Calculated properties

Random substitution of tungsten by rhenium in W (Im-3m, No. 229) (N_defects/N_sites = 6.0/100) was studied in r²SCAN on PBEsol geometries, where its approx. W share of PDOS(EF) equals 92 % and its approx. Re share of PDOS(EF) equals 8 %.
Within r²SCAN on PBEsol geometries, randomly placed Pd atoms on Ni sites in NiAl (Pm-3m) (6.1 per 100 lattice sites, or 12% of the Ni sites) is found to have an approx. Ni share of PDOS(EF) of 83 %, an approx. Al share of PDOS(EF) of 9 % and an approx. Pd share of PDOS(EF) of 8 %.
Within r²SCAN on PBEsol geometries, random substitution of rhodium by fluorine in Rh (Fm-3m, No. 225) (N_defects/N_sites = 12.0/100) (remark: the lattice partly rebuilt itself on relaxing) is found to have an approx. Rh share of PDOS(EF) of 98 % and an approx. F share of PDOS(EF) of 2 %.